Relaxed structures from a DFT study of B on C's site next to Mg on C's site in C (Fd-3m)

They can include metastable forms, forms that only their symmetry keeps from distorting, and reference structures, such as a clean host or a free molecule. Many lattices were held, and may come from another functional. Learned potentials proposed many of the starting structures, and made any amorphous part.

A supercell with the defect (1 B, 214 C and 1 Mg atoms, charge -1), relaxed in r2SCAN:
216
Lattice="0 0 10.6793 0 -10.6793 0 10.6793 0 0" pbc="T T T"
C 5.783 -8.454 0.447
C 4.007 -6.674 0.445
C 7.563 -6.673 0.446
C 2.229 -4.895 0.448
C 5.785 -4.895 0.445
C 9.344 -4.894 0.447
C 4.006 -3.116 0.448
C 7.564 -3.117 0.445
C 5.785 -1.339 0.448
C 0.448 -10.237 0.451
C 4.024 -10.239 0.464
C 7.551 -10.241 0.458
C 2.236 -8.457 0.453
C 9.339 -8.449 0.463
C 0.452 -6.661 0.458
C 0.449 -3.134 0.464
C 2.232 -1.342 0.459
C 9.347 -1.346 0.454
C 3.124 -9.345 1.343
C 6.669 -9.345 1.34
C 10.236 -9.346 1.34
C 1.34 -7.563 1.339
C 4.895 -7.564 1.335
C 8.45 -7.56 1.341
C 3.117 -5.784 1.335
C 6.674 -5.784 1.335
C 10.235 -5.779 1.34
C 1.335 -4.012 1.344
C 4.895 -4.005 1.336
C 8.454 -4.005 1.335
C 3.117 -2.227 1.343
C 6.674 -2.227 1.335
C 10.234 -2.234 1.343
C 8.453 -0.45 1.339
C 1.338 -0.448 1.341
C 4.902 -0.445 1.344
C 2.227 -10.234 2.228
C 5.785 -10.236 2.224
C 9.343 -10.236 2.226
C 0.447 -8.453 2.226
C 4.009 -8.453 2.225
C 7.562 -8.454 2.226
C 2.229 -6.671 2.224
C 5.785 -6.674 2.224
C 9.344 -6.672 2.226
C 0.447 -4.895 2.224
C 4.005 -4.894 2.226
C 7.564 -4.895 2.224
C 2.226 -3.116 2.229
C 5.783 -3.115 2.226
C 9.342 -3.119 2.225
C 0.445 -1.337 2.228
C 4.006 -1.336 2.229
C 7.561 -1.339 2.224
C 1.337 -9.343 3.114
C 4.9 -9.344 3.109
C 8.45 -9.345 3.111
C 3.118 -7.561 3.111
C 6.674 -7.564 3.114
C 10.235 -7.56 3.111
C 1.335 -5.775 3.107
C 4.895 -5.783 3.114
C 8.453 -5.784 3.114
C 3.115 -4.002 3.117
C 6.673 -4.005 3.114
C 10.234 -4.01 3.109
C 1.334 -2.226 3.117
C 4.892 -2.225 3.117
C 8.451 -2.229 3.111
C 3.116 -0.444 3.117
C 6.665 -0.445 3.107
C 10.232 -0.447 3.114
C 0.444 -10.233 4.005
C 4.016 -10.23 3.993
C 7.545 -10.239 3.985
C 5.784 -8.453 4
C 9.345 -8.456 4.002
C 2.23 -8.447 3.994
C 0.449 -6.655 3.985
C 4.006 -6.671 4.003
C 7.564 -6.674 4.002
C 2.226 -4.89 4.003
C 5.783 -4.894 4.004
C 9.342 -4.894 4
C 0.44 -3.126 3.993
C 4.002 -3.112 4.007
C 7.561 -3.116 4.003
C 2.22 -1.33 4.011
C 5.78 -1.336 4.003
C 9.337 -1.34 3.994
C 3.137 -9.346 4.872
C 6.666 -9.345 4.885
C 10.236 -9.346 4.89
C 4.898 -7.561 4.891
C 8.454 -7.564 4.889
C 1.332 -7.53 4.861
C 3.117 -5.776 4.892
C 6.674 -5.784 4.892
C 10.234 -5.776 4.885
C 1.334 -4.002 4.893
C 4.892 -4.002 4.894
C 8.451 -4.008 4.891
C 3.11 -2.22 4.899
C 6.666 -2.227 4.892
C 10.236 -2.247 4.872
C 1.327 -0.437 4.902
C 4.892 -0.444 4.893
C 8.42 -0.442 4.861
C 9.309 -10.266 5.748
C 0.476 -8.419 5.748
C 2.238 -10.205 5.771
C 5.781 -10.234 5.782
C 7.556 -8.457 5.773
C 4.015 -8.447 5.779
C 2.232 -6.66 5.777
C 5.785 -6.671 5.78
C 9.347 -6.666 5.773
C 0.445 -4.891 5.782
C 4.006 -4.89 5.783
C 7.561 -4.895 5.78
C 2.22 -3.108 5.789
C 5.78 -3.116 5.783
C 9.337 -3.125 5.779
C 0.415 -1.348 5.771
C 3.998 -1.33 5.789
C 7.55 -1.342 5.777
C 1.467 -9.187 6.541
C 10.077 -0.577 6.542
C 4.895 -9.343 6.673
C 8.436 -9.35 6.655
C 6.67 -7.563 6.669
C 3.148 -7.53 6.677
C 10.24 -7.546 6.654
C 1.338 -5.778 6.671
C 4.902 -5.775 6.674
C 8.453 -5.78 6.669
C 3.116 -4.002 6.675
C 6.665 -4.012 6.674
C 10.232 -4.005 6.673
C 8.42 -2.258 6.677
C 1.327 -2.217 6.682
C 4.892 -2.226 6.675
C 3.107 -0.437 6.682
C 6.668 -0.448 6.671
C 2.261 -8.419 7.533
C 9.316 -8.426 7.514
C 9.309 -1.371 7.533
C 4.004 -10.233 7.565
C 7.558 -10.237 7.561
C 5.783 -8.453 7.562
C 0.448 -6.669 7.561
C 4.024 -6.655 7.56
C 7.551 -6.661 7.557
C 2.227 -4.891 7.564
C 5.785 -4.895 7.562
C 9.343 -4.894 7.562
C 0.444 -3.114 7.565
C 4.016 -3.126 7.569
C 7.545 -3.134 7.56
C 2.238 -1.349 7.594
C 5.781 -1.337 7.564
Mg 0.332 -10.122 7.676
C 1.354 -7.546 8.449
C 8.436 -0.464 8.449
C 3.119 -9.346 8.453
C 6.669 -9.346 8.453
C 4.898 -7.56 8.453
C 8.425 -7.535 8.456
C 3.124 -5.776 8.454
C 6.669 -5.779 8.453
C 10.236 -5.78 8.453
C 1.337 -4.005 8.456
C 4.9 -4.011 8.454
C 8.45 -4.008 8.454
C 3.137 -2.247 8.452
C 6.666 -2.234 8.454
C 10.236 -2.229 8.453
C 4.895 -0.447 8.456
C 1.467 -0.578 8.611
B 9.917 -9.027 8.771
C 5.783 -10.236 9.345
C 4.007 -8.456 9.343
C 7.546 -8.449 9.349
C 2.236 -6.666 9.342
C 5.783 -6.672 9.345
C 9.339 -6.656 9.349
C 0.447 -4.893 9.345
C 4.009 -4.894 9.346
C 7.562 -4.894 9.345
C 5.784 -3.119 9.346
C 9.346 -3.117 9.343
C 7.556 -1.346 9.342
C 2.261 -10.266 9.38
C 9.316 -10.284 9.372
C 0.495 -8.426 9.372
C 2.23 -3.125 9.351
C 0.476 -1.371 9.38
C 4.015 -1.34 9.351
C 4.898 -9.345 10.238
C 3.12 -7.564 10.234
C 6.668 -7.56 10.238
C 1.34 -5.78 10.236
C 4.895 -5.784 10.235
C 8.45 -5.778 10.238
C 3.118 -4.008 10.238
C 6.674 -4.005 10.235
C 10.235 -4.008 10.238
C 4.898 -2.228 10.238
C 8.454 -2.23 10.234
C 6.67 -0.45 10.235
C 1.354 -9.35 10.252
C 8.424 -9.342 10.264
C 10.232 -7.535 10.264
C 1.332 -2.258 10.268
C 10.239 -0.465 10.252
C 3.148 -0.442 10.268
